PBEsol run on Sn4Ni3 [C2/m, #12], (100) biaxial strain, ε = -2% finished: electronic density of states near the Fermi level (within about 0.2 eV) = 0.380 states/eV per atom, strain energy per atom = 8.874 meV atom⁻¹, average in-plane stress (σxx + σyy)/2 (tensile > 0) = -4.049 GPa
PBEsol run on CuTaBr2F [P2/m, #10], in the VCuBr2F lattice (remark: doubtful: a missing or small moment may come from starting with too little spin, or none) finished: electronic density of states near the Fermi level (within about 0.2 eV) = 0.885 states/eV per atom
PBEsol run on CdNaO2 [P4/mmm] finished: electronic density of states near the Fermi level (within about 0.2 eV) = 1.007 states/eV per atom, mean magnitude of the group velocity on the Fermi surface = 1.916 10⁵ m/s, GH = 42.64 GPa, aggregate Young's modulus Y (VRH) = 112.2 GPa, C11 = 148.8 GPa, C12 = 103.9 GPa
r2SCAN run on rocksalt ZrN [Fm-3m, #225] finished: electronic density of states near the Fermi level (within about 0.2 eV) = 0.317 states/eV per atom, mean magnitude of the group velocity on the Fermi surface = 10.62 10⁵ m/s
PBEsol run on NbHf4C5 [I4/mmm, #139] finished: electronic density of states near the Fermi level (within about 0.2 eV) = 0.210 states/eV per atom
PBE run on Ti4AlN5 [C2/m] finished: electronic density of states near the Fermi level (within about 0.2 eV) = 0.318 states/eV per atom
PBE run on cubic ReO3 (remark: doubtful) finished: electronic density of states near the Fermi level (within about 0.2 eV) = 0.225 states/eV per atom
revPBE run on TiSi [Cmmm, #65], under uniaxial strain of +1% in the [001] direction finished: electronic density of states near the Fermi level (within about 0.2 eV) = 0.558 states/eV per atom, mean magnitude of the group velocity on the Fermi surface = 4.712 10⁵ m/s